Calculated properties

Task: estimate the r2SCAN meta-GGA result for the (0001) surface of AlB2-type scandium diboride (terminated by 2 B over Sc).
Answer: work function φ 5.66 eV
When ScB2 (P6/mmm) is measured, the work function is 2.9 eV (298 K).

Q: What does r2SCAN meta-GGA give for the (001) surface of CaLaBiFeO6 (Pc) (ending in half a plane of O over BiFe)?
A: The work function φ is 3.86 eV.

Q: What does r2SCAN meta-GGA give for the (10-12) surface of Ti3CrC2As2 (P3m1) (ending in Ti over TiAs)?
A: The work function φ is 3.68 eV.

Task: estimate the r2SCAN meta-GGA result for the (001) surface of BaPd₂Sb₂ (No. 129) (terminated by a half layer of Ba over Pd).
Answer: work function φ 1.45 eV

Task: estimate the r2SCAN+rVV10 result for the (401̄) surface of Mn₂TaSe₆ (No. 12) (terminated by Se over Ta).
Answer: work function φ 5.09 eV

Q: What does r2SCAN meta-GGA give for the (100) surface of full-Heusler Co₂MnGe (terminated by MnGe over 2 Co)?
A: The work function φ is 3.74 eV.

Task: estimate the r2SCAN meta-GGA result for the (100) surface of Ta2Si (Pnma) (ending in Ta over 2 Si).
Answer: work function φ 3.66 eV

Task: estimate the r2SCAN meta-GGA result for the (10-11) surface of VB3 (R-3m) (ending in B over B and B).
Answer: work function φ 5.66 eV

Task: estimate the r2SCAN meta-GGA result for the (0001) surface of PuPt₅ (No. 191) (terminated by PuPt₂ over 3 Pt).
Answer: work function φ 4.71 eV

Task: estimate the r2SCAN meta-GGA result for the (101̄0) surface of ZrIrSn (No. 189) (terminated by Zr over Ir).
Answer: work function φ 3.95 eV

Task: estimate the r2SCAN meta-GGA result for the (0001) surface of LaNiIn (P-62m) (ending in La3Ni over Ni2In3).
Answer: work function φ 2.63 eV

Q: What does r2SCAN meta-GGA give for the (110) surface of Cr3IrN (Pm-3m) (ending in CrIrN over 2 Cr)?
A: The work function φ is 4.45 eV.

Task: estimate the r2SCAN meta-GGA result for the (100) surface of SrMg₉Al₂ (No. 141) (terminated by SrMgAl over 2 Mg).
Answer: work function φ 3.28 eV

Q: What does r2SCAN meta-GGA give for the (101) surface of Sr₂Rh₄Sn₃Sb (No. 115) (terminated by 2 Sr over RhSn)?
A: The work function φ is 2.30 eV.

Task: estimate the r2SCAN meta-GGA result for the (114) surface of Mn3Co4Ge (I4/mmm) (ending in Mn3Co4Ge over Mn3Co4Ge).
Answer: work function φ 4.43 eV

Task: estimate the r2SCAN meta-GGA result for the (103) surface of Pd₂Ag (No. 139) (terminated by Pd₂Ag over Pd₂Ag).
Answer: work function φ 5.01 eV